DFT results

Within r2SCAN+rVV10//rev-vdW-DF2, the CN overlayer on tetragonal MoSi₂(110) (mixed Mo/Si termination) (slab cell with a surface area of 1.25 nm²) (remark: not checked against measurements; at best metastable in rev-vdW-DF2) is found to have a Ē_f per adsorbate (θ = 8.0 nm⁻², zero of energy: CH₄(g), NH₃(g), H₂(g)) of 3.06 eV.
an adlayer of atomic Mo on Mo/N-terminated β-Mo2N(001) (slab cell with a surface area of 1.08 nm²) was studied in RPBE//rev-vdW-DF2 (remark: not checked against measurements; at best metastable in rev-vdW-DF2), where its E_f per adsorbate at 20.4 nm⁻² (average, referenced to bulk Mo) equals 0.58 eV.
Within optB88-vdW//rev-vdW-DF2, NH₂ on CoSi₂(110) with mixed Co/Si termination (slab cell with a surface area of 1.21 nm²) (remark: not checked against measurements) is found to have an integral formation energy per adsorbate at 13.2 nm⁻², NH₃(g)/H₂(g) references of -0.29 eV.
Within RPBE//rev-vdW-DF2, adsorbed layer of Si atoms on Pt(111) (slab cell with a surface area of 1.29 nm²) (remark: the surface itself rearranges) is found to have an integral formation energy per adsorbate at 11.7 nm⁻², SiH₄(g)/H₂(g) references of -0.68 eV and an integral formation energy per adsorbate at 14.8 nm⁻², SiH₄(g)/H₂(g) references of -0.52 eV.
Within RPBE//rev-vdW-DF2, adsorbed layer of P atoms on Mo(110) (slab cell with a surface area of 1.12 nm²) is found to have an integral formation energy per adsorbate at 14.3 nm⁻², PH₃(g)/H₂(g) references of -0.90 eV and an integral formation energy per adsorbate at 15.2 nm⁻², PH₃(g)/H₂(g) references of -0.80 eV.
atomic phosphorus on the Si-terminated (011) face of IrSi (axes b < a < c) (slab cell with a surface area of 1.57 nm²) was studied in optB88-vdW//rev-vdW-DF2 (remark: not checked against measurements; the surface itself rearranges), where its integral formation energy per adsorbate at 16.5 nm⁻², PH₃(g)/H₂(g) references equals -0.44 eV.
CN-covered Si-terminated NiSi₂(111) (slab cell with a surface area of 1.15 nm²) was studied in rev-vdW-DF2 (remark: not checked against measurements), where its Ē_f per adsorbate (θ = 0.9 nm⁻², zero of energy: CH₄(g), NH₃(g), H₂(g)) equals 2.59 eV, its Ē_f per adsorbate (θ = 3.5 nm⁻², zero of energy: CH₄(g), NH₃(g), H₂(g)) equals 2.73 eV, its Ē_f per adsorbate (θ = 5.2 nm⁻², zero of energy: CH₄(g), NH₃(g), H₂(g)) equals 2.79 eV and its Ē_f per adsorbate (θ = 7.8 nm⁻², zero of energy: CH₄(g), NH₃(g), H₂(g)) equals 2.86 eV.
Within rev-vdW-DF2, ruthenium adatoms on the (0001) face of ruthenium (slab cell with a surface area of 1.02 nm²) (remark: not checked against measurements) is found to have an E_f per adsorbate at 1.0 nm⁻² (average, referenced to bulk Ru) of 1.34 eV and an E_f per adsorbate at 15.7 nm⁻² (average, referenced to bulk Ru) of 0.01 eV.
the OH-covered N-terminated ε-TaN(101̄1) surface (slab cell with a surface area of 1.12 nm²) was studied in r2SCAN+rVV10//rev-vdW-DF2 (remark: not checked against measurements; the surface itself rearranges; at best metastable in rev-vdW-DF2; a forced packing, past saturation), where its integral formation energy per adsorbate at 14.3 nm⁻², H₂O(g)/H₂(g) references equals -1.03 eV.
Within optB88-vdW//rev-vdW-DF2, C5H5 adsorbed on Rh(211) (slab cell with a surface area of 1.78 nm²) (remark: not checked against measurements) is found to have an integral formation energy per adsorbate at 0.6 nm⁻², CH₄(g)/H₂(g) references of 3.58 eV, an integral formation energy per adsorbate at 1.1 nm⁻², CH₄(g)/H₂(g) references of 3.60 eV, an integral formation energy per adsorbate at 1.7 nm⁻², CH₄(g)/H₂(g) references of 3.67 eV, an integral formation energy per adsorbate at 2.2 nm⁻², CH₄(g)/H₂(g) references of 3.71 eV, an integral formation energy per adsorbate at 2.8 nm⁻², CH₄(g)/H₂(g) references of 4.00 eV and an integral formation energy per adsorbate at 3.4 nm⁻², CH₄(g)/H₂(g) references of 4.15 eV.
Within RPBE//rev-vdW-DF2, CH₃O-covered Al-terminated RuAl(100) (slab cell with a surface area of 1.07 nm²) (remark: not checked against measurements; the surface itself rearranges; at best metastable in rev-vdW-DF2; a forced packing, past saturation; may be far too high, as forms that rebuild the surface were set aside) is found to have a Ē_f per adsorbate (θ = 14.0 nm⁻², zero of energy: CH₄(g), H₂O(g), H₂(g)) of 1.95 eV and a Ē_f per adsorbate (θ = 14.9 nm⁻², zero of energy: CH₄(g), H₂O(g), H₂(g)) of 2.24 eV.
Within rev-vdW-DF2, adsorbed layer of B atoms on Ni(111) (slab cell with a surface area of 0.85 nm²) (remark: not checked against measurements) is found to have an integral formation energy per adsorbate at 1.2 nm⁻², BH₃(g)/H₂(g) references of -1.13 eV and an integral formation energy per adsorbate at 23.6 nm⁻², BH₃(g)/H₂(g) references of -1.11 eV.